We ran DD-PBE0 on HSE06 geometries on Ti_Si–Si_C in 4H-SiC (P6_3mc) (4H polytype, charge +1, spin 1/2, on the quasi-cubic site of C and the quasi-cubic site of Si, about C3v symmetry, nucleus: C with 4 Si at 1.88 to 1.89 Å, 3.31 Å from the atom with the most spin, mean of 3 alike) and found that its isotropic ¹³C hyperfine coupling constant is 7.25 MHz, its axial component b of the carbon-13 hyperfine tensor (A∥ = a + 2b) is 2.87 MHz and its ∫(ρ↑ − ρ↓) dV over the atom's Voronoi cell is 0.027 electrons.

When Au on C's site in C (Fd-3m) (charge +2, spin 1/2, about C3v symmetry, nucleus: C with 4 C at 1.52 to 1.55 Å, 2.25 Å from the atom with the most spin, mean of 3 alike) is calculated with PBEsol on HSE06 geometries, the isotropic ¹³C hyperfine coupling constant is 28.9 MHz, the axial component b of the carbon-13 hyperfine tensor (A∥ = a + 2b) is 4.69 MHz and the ∫(ρ↑ − ρ↓) dV over the atom's Voronoi cell is 0.036 electrons.